Simulation summary

Q: What does hybrid DFT (HSE06) give for cubic molybdenum monocarbide?
A: The density of states within about 0.4 eV of the Fermi level is 0.474 states/eV per atom.

Task: estimate the DFT (LDA) result for Ni-site Co (site 1 of 3) in tetragonal Mn-Fe-Ni compound MnFe5Ni6 (P4/mmm) (16.7% Co).
Answer: density of states within about 0.4 eV of the Fermi level 1.149 states/eV per atom, spin polarisation near the Fermi level -40.03 %, net spin moment of the cell 21.31 μB and largest spin moment on one atom 3.137 μB

Q: What does DFT (r2SCAN) give for tetragonal Ge1 Mn6 N2 Zn1 (P4/mmm) (remark: doubtful)?
A: The density of states within about 0.4 eV of the Fermi level is 0.506 states/eV per atom, the spin polarisation near the Fermi level is -47.34 % and the largest spin moment on one atom is 3.361 μB.

Task: estimate the hybrid DFT (HSE06) result for monoclinic palladium copper germanide Pd6Cu2Ge (C2/m).
Answer: density of states within about 0.4 eV of the Fermi level 0.314 states/eV per atom

Q: What does r2SCAN+SOC give for Al-site Na in purple plague (AuAl2) (Fm-3m) (3.12% Na) (remark: doubtful)?
A: The density of states within about 0.4 eV of the Fermi level is 0.313 states/eV per atom.

Q: What does BEEF-vdW give for Nb3VCr2Co2 (I4mm)?
A: The density of states within about 0.4 eV of the Fermi level is 1.086 states/eV per atom and the energy of mixing from V2CrCo and Nb2CrCo in the P4/mmm structure is 26.93 meV/atom.

Q: What does DFT (LDA) give for hexagonal Y-Zr-Ir compound Y2ZrIr3 (P63/mmc)?
A: The density of states within about 0.4 eV of the Fermi level is 0.622 states/eV per atom.

Task: estimate the DFT (PBEsol) result for Si-site Ge in tetragonal cerium manganese silicide CeMnSi (P4/nmm) (1 in 8).
Answer: density of states within about 0.4 eV of the Fermi level 1.998 states/eV per atom

Q: What does DFT (PBEsol) give for TaCo2 (Cmcm)?
A: The density of states within about 0.4 eV of the Fermi level is 1.419 states/eV per atom and the largest spin moment on one atom is 0.000 μB.

Q: What does DFT (LDA) give for tetragonal Pt-Ag compound PtAg8 (I4/mmm)?
A: The density of states within about 0.4 eV of the Fermi level is 0.263 states/eV per atom.

Q: What does DFT (PBEsol) give for neutral antisite Mo on the Nb sublattice (site 1 of 4) in tetragonal Nb-Mo compound Nb7Mo (P4/mmm) (32-atom cell)?
A: The density of states within about 0.4 eV of the Fermi level is 1.203 states/eV per atom.

Q: What does DFT (PBEsol) give for the (100) surface of Rh2Sb (Pnma) (5.7 Å film)?
A: The density of states within about 0.4 eV of the Fermi level is 1.000 states/eV per atom.

Task: estimate the DFT (r2SCAN) result for tetragonal Ti-Ir-Au compound Ti4IrAu (P4/mmm).
Answer: density of states within about 0.4 eV of the Fermi level 0.521 states/eV per atom

Task: estimate the DFT (LDA) result for neutral antisite Al on the Mg sublattice in tetragonal Mg-In-Al compound MgInAl (I4mm) (27-atom cell).
Answer: density of states within about 0.4 eV of the Fermi level 0.451 states/eV per atom

Task: estimate the DFT (r2SCAN) result for Pt-site Ga in L12 PtNi3 (Pm-3m) (1 in 8).
Answer: density of states within about 0.4 eV of the Fermi level 1.002 states/eV per atom, spin polarisation near the Fermi level -67.10 % and largest spin moment on one atom 0.853 μB

Task: estimate the DFT (r2SCAN) result for neutral antisite Al on the La sublattice in orthorhombic La-Pd-In-Al compound La2Pd4InAl3 (C222) (30-atom cell).
Answer: density of states within about 0.4 eV of the Fermi level 0.568 states/eV per atom

Task: estimate the hybrid DFT (HSE06) result for Ca-site Fe in orthorhombic calcium titanium oxide CaTi2O4 (Cmcm) (1 in 6) (remark: doubtful: the cells may be in different spin or electronic states, so their differences needn't come from the stated change).
Answer: density of states within about 0.4 eV of the Fermi level 0.003 states/eV per atom

Task: estimate the DFT (r2SCAN) result for a neutral vacancy on the Ni sublattice (site 1 of 3) in hexagonal Sc-Ni compound ScNi7 (P-6m2) (24-atom cell).
Answer: density of states within about 0.4 eV of the Fermi level 1.008 states/eV per atom, spin polarisation near the Fermi level -64.32 %, net spin moment of the cell 9.4 μB and largest spin moment on one atom 0.703 μB

Task: estimate the rMS-RPBEl result for Pd-site In (site 1 of 4) in tetragonal V-Pd-Al compound VPd9Al2 (P4/mmm) (1 in 36).
Answer: density of states within about 0.4 eV of the Fermi level 0.633 states/eV per atom, spin polarisation near the Fermi level 19.72 %, net spin moment of the cell 4.556 μB and largest spin moment on one atom 1.471 μB

Task: estimate the DFT (r2SCAN) result for a neutral vacancy on the Zn sublattice in cubic Hf-W-Zn compound HfWZn4 (F-43m) (24-atom cell).
Answer: density of states within about 0.4 eV of the Fermi level 0.626 states/eV per atom

Task: estimate the DFT (PBEsol) result for neutral antisite Co on the Ni sublattice in orthorhombic titanium cobalt nickel silicide Ti2CoNiSi2 (Pmc21) (24-atom cell) (remark: doubtful: the average over energy may be far from the value at the Fermi level itself, and can even change the other way).
Answer: density of states within about 0.4 eV of the Fermi level 0.744 states/eV per atom

Q: What does DFT (PBEsol) give for monoclinic Hf5 Se4 Te4 (C2/m)?
A: The density of states within about 0.4 eV of the Fermi level is 0.409 states/eV per atom and the energy of mixing from Hf5Te8 and Hf5Se8 in the C2/m structure is 15.45 meV/atom.

Q: What does BEEF-vdW give for C-site Ge (next to 4 Ta and 2 W) in tetragonal tantalum tungsten titanium carbide Ta2W3TiC6 (P4mm) (1 in 24)?
A: The density of states within about 0.4 eV of the Fermi level is 0.385 states/eV per atom.

Task: estimate the BEEF-vdW result for trigonal titanium manganese telluride Ti2MnTe6 (P-3m1).
Answer: density of states within about 0.4 eV of the Fermi level 0.620 states/eV per atom, spin polarisation near the Fermi level 2.36 % and largest spin moment on one atom 3.120 μB